Computed values

GGA-PBE predicts that a neutral Ge antisite on the Si site (site 2 of 4) in ordered PtGe0.375Si0.625 (Pm, monoclinic) (32-atom cell, μi = μi(pure element)) has a defect formation enthalpy ΔHf of 0.37 eV. r²SCAN predicts that a neutral Ti-site vacancy (site 1 of 2) in Ti2Si3C5 (R3m, rhombohedral) (40-atom cell, μi = μi(pure element)) (remark: doubtful: it includes the strain energy of another functional's geometry) has a defect formation enthalpy ΔHf of 7.65 eV. PET-OMAD-S (machine-learned potential) predicts that a neutral Si vacancy in CdSiH6 (R-3) (32-atom cell, from the pure elements) (remark: doubtful: it relaxed to a cell whose proportions differ from the given one's by over 8%) has a defect formation enthalpy ΔHf of 5.83 eV. GGA-PBEsol predicts that a neutral V vacancy in MgV2O6 (C2/m) (27-atom cell, from the pure elements) (remark: doubtful) has a defect formation enthalpy ΔHf of 10.98 eV. r2SCAN+D3(BJ) predicts that a neutral W-site vacancy in WSeTe (P63mc, hexagonal) (24-atom cell, μi = μi(pure element)) has a defect formation enthalpy ΔHf of 3.25 eV. PET-OMat-S (machine-learned potential) gives a neutral Al-site vacancy in ordered Al0.5Ga0.5P (P-4m2, tetragonal) (32-atom cell, μi = μi(pure element)) a defect formation enthalpy ΔHf of 4.99 eV. SevenNet-0 (machine-learned potential) gives a neutral Zr-site vacancy in ordered Hf0.5Zr0.5O2 (P21/c, monoclinic) (36-atom cell, μi = μi(pure element)) a defect formation enthalpy ΔHf of 16.03 eV. PET-OMat-S+D3(BJ) (machine-learned potential) predicts that a neutral H interstitial in W2S3Se (P3m1) (24-atom cell, from the pure elements) has a defect formation enthalpy ΔHf of 0.55 eV. MACE-MPA-0 (machine-learned potential) predicts that a neutral As antisite on the Ga site in Al2GaAs3 (P3m1, trigonal) (24-atom cell, μi = μi(pure element)) has a defect formation enthalpy ΔHf of 1.57 eV. GGA-PBE predicts that a neutral N-site vacancy (site 3 of 3) in Zr2HfN3 (P-3m1, trigonal) (36-atom cell, μi = μi(pure element)) has a defect formation enthalpy ΔHf of 3.05 eV. GGA-PBEsol gives a neutral Sr-site vacancy in ordered Sr0.5Ca0.5 (P4/mmm, tetragonal) (32-atom supercell, Sr-rich conditions) a defect formation enthalpy ΔHf of 1.15 eV. r²SCAN predicts that a neutral Sn vacancy in SnGe7Si2 (Cm) (40-atom cell, from the pure elements) has a defect formation enthalpy ΔHf of 2.21 eV.